With optB88-vdW, we obtain for orthorhombic TiMoSi2 (space group Pmm2, #25) (-1.5% (001) biaxial strain) a DOS within ~0.2 eV of E_F of 0.474 states/eV per atom and a mean carrier speed at the Fermi energy of 4.983 10⁵ m/s.
With PW91, we obtain for orthorhombic MnTaC2 (space group Amm2, #38) a DOS within ~0.2 eV of E_F of 0.535 states/eV per atom, a mean carrier speed at the Fermi energy of 3.466 10⁵ m/s, a spin polarisation in the vicinity of the Fermi level of -36.63 % and a maximum site-projected spin moment of 0.971 μ_B.
With DFT (PBE), we obtain for Cu2MgSiO4 (space group P-3m1) (at 3 GPa) (remark: doubtful) a DOS within ~0.2 eV of E_F of 0.323 states/eV per atom.
With r2SCAN meta-GGA, we obtain for Ti3IrSi4 (space group Pm) (-3% uniaxial strain along [001]) a DOS within ~0.2 eV of E_F of 0.473 states/eV per atom.
With r2SCAN meta-GGA, we obtain for Ti2CN (space group R-3m) (+2% biaxial strain in the (0001) plane) a DOS within ~0.2 eV of E_F of 0.323 states/eV per atom, a mean carrier speed at the Fermi energy of 6.032 10⁵ m/s, a strain energy E_s of 14.35 meV atom⁻¹ and an average in-plane stress (tensile positive) of 11.56 GPa.
Calculations on orthorhombic CdZn2Se2Te (space group Imm2, #44) with DFT (PBEsol) yield a DOS within ~0.2 eV of E_F of 0.257 states/eV per atom.
Calculations on 2H-VSe2 with PBE+D3(BJ) yield a DOS within ~0.2 eV of E_F of 0.386 states/eV per atom, a spin polarisation in the vicinity of the Fermi level of -31.94 %, a maximum site-projected spin moment of 0.831 μ_B and an E − E_1T of -5.19 meV atom⁻¹.
With DFT (PBEsol), we obtain for orthorhombic HfTa2W2C5 (space group Imm2, #44) ([010] axis strained uniaxially by -1.2%) a DOS within ~0.2 eV of E_F of 0.387 states/eV per atom, a strain energy E_s of 3.323 meV atom⁻¹ and a tension-positive uniaxial stress of -8.550 GPa.
Calculations on hexagonal PtAu (space group P-6m2, #187) with WC yield a DOS within ~0.2 eV of E_F of 0.518 states/eV per atom and a mean carrier speed at the Fermi energy of 7.181 10⁵ m/s.
Calculations on a 2D sheet of TaWSe4 (+1.5% equibiaxial in-plane strain) with DFT-LDA yield a DOS within ~0.2 eV of E_F of 0.521 states/eV per atom.
Calculations on tetragonal TaVN2 (space group P4/mmm, #123) (pressurized to 2.5 GPa) with r2SCAN meta-GGA yield a DOS within ~0.2 eV of E_F of 0.690 states/eV per atom.
Calculations on MnP-type NiSi (space group Pnma, #62) ([010] axis strained uniaxially by -0.5%) with DFT (PBE) yield a DOS within ~0.2 eV of E_F of 0.249 states/eV per atom.
With BLYP, we obtain for Ag3CuNi2Sn2 (space group P-4m2) (+1.6% biaxial strain in the (001) plane) (remark: doubtful: it relaxed to a cell whose proportions differ from the given one's by over 8%) a DOS within ~0.2 eV of E_F of 0.550 states/eV per atom, a strain energy E_s of 0.684 meV atom⁻¹ and an average in-plane stress (tensile positive) of 0.425 GPa.
Calculations on cubic Cr3Ga (space group Pm-3n, #223) with DFT (PBEsol) yield a DOS within ~0.2 eV of E_F of 0.660 states/eV per atom.
Calculations on tetragonal InGe (space group I-4m2, #119) with DFT (PBEsol) yield a DOS within ~0.2 eV of E_F of 0.491 states/eV per atom and a mean carrier speed at the Fermi energy of 10.52 10⁵ m/s.
Calculations on tetragonal Ga2BC2 (space group I4/mmm, #139) with r²SCAN+SOC yield a DOS within ~0.2 eV of E_F of 0.145 states/eV per atom.